First-principles data

With HSE06 hybrid DFT, we obtain for an O vacancy with added H and OH near the interface of SiO2 on the polar faces of 4H-SiC (0.9 Å into the amorphous SiO2 from interface 1, the Si face (0001) of 4H-SiC against SiO2) (remark: one site in one model) a total spin magnetization in charge state -1 of 1 Bohr magnetons and a largest atomic Hirshfeld spin population, on Si, charge state -1 of 0.22 Bohr magnetons.